With PBEsol, we obtain for a neutral tin monovacancy (VSn) in SnLiSc in No. 216 (24 atoms per supercell) a D(E) averaged from about 0.4 eV below to about 0.4 eV above EF of 0.411 states/eV per atom.
With MEAM (force field), we obtain for the Ni5Pd (001) surface in No. 10 (18.3-Å-thick slab) a surface energy per unit area of 1.6 J m-2.